DFT results

Ti2GeC MAX phase | GGA-PBEsol | electron-phonon resistivity at 300 K along the direction of highest conductivity 15.00 uOhm cm | resistivity anisotropy ρ_max/ρ_min 1.28 | resistivity due to phonon scattering at 77 K, calculated with Ziman's formula 1.87 uOhm cm | temperature coefficient of the phonon-limited resistivity at 300 K 0.41 % per K | Drude scattering time τ at 300 K 14.3 fs | ħω_p (PBEsol) 4.60 eV